Calculated properties

alpha-cristobalite SiO₂ (101) surface carrying 4.9 × 10¹⁴ single silanols/cm², band of the Si-O stretch of OH bonded to Si (mixed with the motion of the slab's own bonds; the higher in wavenumber of 2 such; one mode per cell) at the reacting site before the step O-HfCl3* + H2O2 → O-HfCl2(OOH)* + HCl (earlier: HfCl4 binds at O-H and loses Cl as HCl), 1.6 nm² cell
functional: rev-vdW-DF2
remark: such values missed their lab check in r2SCAN+rVV10
harmonic wavenumber: 961 cm-1